Calculated properties

At the r2SCAN meta-GGA level, a trivalent carbon defect bonded to three silicon atoms near the interface of SiO2 on the polar faces of 4H-SiC (0.8 Å into the 4H-SiC from interface 2, the C face, (000-1), of 4H-SiC against SiO2, total charge +1, reaction: among the atoms of C-H + H on an anion, a step that breaks O-H and forms C-H) (remark: one path at one site in one model; a more direct path may be much lower; the same calculation in HSE06 missed its lab check) shows an ETS (ref. neutral dangling bond + H2(g) + h⁺ at the 4H-SiC VBM) of -0.97 eV.